First-principles data

Compound; Space group; System; Functional; Remark; Result
tetragonal Na2S4SiZn; I-4, No. 82; -; PBEsol; doubtful; hole effective mass (harmonic mean over directions) 0.709 m0
monoclinic CdMgNb2S7; C2, No. 5; -; WC; doubtful: the gap is so narrow that the bands may be inverted; hole effective mass (harmonic mean over directions) 0.500 m0
cubic AlO6Sr2V; Fm-3m, No. 225; -; LDA (VWN); doubtful; hole effective mass (harmonic mean over directions) 1.077 m0
LiAlTe2; P-3m1; -; PBEsol; -; "hole effective mass (harmonic mean over directions) 0.334 m0; isotropic shear modulus μ (Hill approximation) 23.34 GPa; Hill-averaged Young's modulus 58.81 GPa; second-order elastic constant C11 90.44 GPa; second-order elastic constant C12 33.64 GPa"
NaLiAgAs; F-43m; -; TASK; -; hole effective mass (harmonic mean over directions) 0.143 m0
cubic HfPbPd; F-43m, No. 216; -; rSCAN; -; hole effective mass (harmonic mean over directions) 0.397 m0
monoclinic Ag3Br3INa; Cm, No. 8; -; PBEsol; -; "hole effective mass (harmonic mean over directions) 0.708 m0; isotropic shear modulus μ (Hill approximation) 3.48 GPa; Hill-averaged Young's modulus 9.75 GPa; ω_max(Γ) of the simulation cell 173.2 cm-1; alloy formation enthalpy from the I-42m parent compounds Ag4Br3I and Na4Br3I -3.216 meV per atom; Poisson's ratio (Hill) 0.401"
rhombohedral CaCl3ISr; R3m, No. 160; -; LDA; -; hole effective mass (harmonic mean over directions) 1.237 m0
monoclinic zinc metaborate; C2/c, No. 15; -; PBEsol+U; -; "hole effective mass (harmonic mean over directions) 2.595 m0; isotropic shear modulus μ (Hill approximation) 86.15 GPa; Hill-averaged Young's modulus 219.5 GPa; Poisson's ratio (Hill) 0.274; vL (polycrystal) 7.658 km/s"
monoclinic Hf2S2Se4Zr; C2, No. 5; -; r²SCAN+rVV10; -; hole effective mass (harmonic mean over directions) 0.606 m0
tetragonal FrNa2O4Ta; I-42m, No. 121; -; PBEsol; doubtful; hole effective mass (harmonic mean over directions) 1.720 m0
MgGe2Zn4O7; R3m; -; PBEsol; -; hole effective mass (harmonic mean over directions) 2.807 m0
trigonal Cd2MgS3; P3m1, No. 156; +1.2% biaxial strain in the (0001) plane; PBEsol; -; "hole effective mass (harmonic mean over directions) 0.400 m0; E_strained − E_unstrained 1.940 meV per atom; average of the two in-plane principal stresses (tension taken as positive) 1.202 GPa"
BaSr5O6; P-62m; -; r2SCAN; -; "hole effective mass (harmonic mean over directions) 0.873 m0; ω_max(Γ) of the simulation cell 473.5 cm-1; alloy formation enthalpy from the P63/mmc parent compounds BaO and SrO 12.76 meV per atom"
cubic AgCl6CsFrGa; F-43m, No. 216; -; r²SCAN+rVV10+SOC; doubtful; hole effective mass (harmonic mean over directions) 0.744 m0
rhombohedral F6PbPt; R-3, No. 148; -; LDA+U; -; hole effective mass (harmonic mean over directions) 2.199 m0